{"compound": "C2MnO6", "space_group": "P21/c", "system": "free-standing 2D crystal, 2-layer-thick film", "method": "PBE+D3(BJ)", "ionization energy [eV]": 8.4}
{"compound": "CSi3 (11-20) surface", "space_group": "P3m1", "system": "film 3.4 angstroms in thickness", "method": "PBE+D3(BJ)", "calculated smallest direct gap [eV]": 0.156}
{"compound": "rutile germanium(IV) oxide (001) surface", "system": "film 4.3 angstroms in thickness", "method": "HSE06@PBE", "ionization energy [eV]": 8.2}
{"compound": "Cd2ZnSSe2", "space_group": "Cm", "system": "Cu substituting for Zn (next to 1 S and 3 Se), 16.7% Cu", "method": "PBEsol", "remark": "doubtful", "net spin moment of the cell [μB]": 0.499, "largest spin moment on one atom [μB]": 0.159}
{"compound": "CoNiPd2 (110) surface", "space_group": "Pmm2", "system": "film 4.3 angstroms in thickness", "method": "PBEsol", "surface energy [J/m²]": 1.8}
{"compound": "CdHgSe3Zn (11-20) surface", "space_group": "P3m1", "system": "film 6.3 angstroms in thickness", "method": "PBE", "electron affinity [eV]": 4.2}
{"compound": "ordered Si0.75Ge0.25", "space_group": "P-4m2", "method": "PBE", "energy of mixing from Ge and Si in the Fd-3m structure [meV/atom]": 14.10}
{"compound": "B1 lead monotelluride (001) surface", "system": "film 19.3 angstroms in thickness", "method": "LDA", "calculated band gap [eV]": 0.9, "experimental value": "bulk PbTe (rock-salt, Fm-3m): band gap 0.3 eV"}